tetragonal RuRh$_3$ in I4/mmm, (100)-oriented surface, t$_{film}$ = 3.8 Å by r2SCAN+rVV10 (remark: doubtful: it includes the strain energy of another functional's geometry) → E$_{surf}$ 3.05 J m-2
hexagonal Sr$_2$PdGa$_3$ in P$\bar{6}$m2, (11$\bar{2}$0)-oriented surface, t$_{film}$ = 8.7 Å by PET-MAD-S 1.6 (machine-learned potential) → E$_{surf}$ 0.99 J m-2
Cd3Zn2S2Se3 in R3m, (11-20) surface, 6.1 Å film by PBEsol+D3(BJ) (remark: doubtful: it includes the strain energy of another functional's geometry) → E$_{surf}$ 0.65 J m-2
trigonal Cd$_2$HgSSe$_2$ in P3m1, (11$\bar{2}$0)-oriented surface, t$_{film}$ = 6.4 Å by r2SCAN meta-GGA → E$_{surf}$ 0.35 J m-2